formula  space group  theory  result
PtP₄F₁₂  I-43m, #217  r²SCAN+rVV10  total magnetic moment per atom 0.00 μB per atom
Ni₃Cs₂BC₁₃Te₄  P-6, #174  r²SCAN  mean atomic volume 19.1 Å³/atom